crystal & symmetry & method & volume [Å³ per atom] \\
\hline
rhombohedral NV2 & R-3m, #166 & GGA-PBE & 10.7 \\